Computed values

* (100) HfF$_4$, reaction HfBr2* + F* + HBr(g) → HfBr3* + HF(g) at a top Hf atom (originally bonded to 6 F), 1.52 nm² cell: HSE06-D3(BJ)//r2SCAN+rVV10 (remark: not checked against measurements; a state may be metastable) ligand-uptake reaction energy 0.50 eV
* fluorinated m-ZrO$_2$($\bar{1}$11) with 18.0 F/nm², reaction Zr(py)* + pyridine(g) → Zr(py)2* (py = pyridine) at a top Zr atom (originally bonded to already come out onto the surface, 6.4 Å from its site, and has 6 F), in a rebuilt form of the surface, 1.33 nm² cell: r2SCAN+rVV10 (remark: not checked against measurements; crowded by its periodic images; includes a rearrangement of the surface; the surface has many rebuilt forms, and lower ones may exist; the surface is metastable, as it has a lower form) ligand-uptake reaction energy -1.82 eV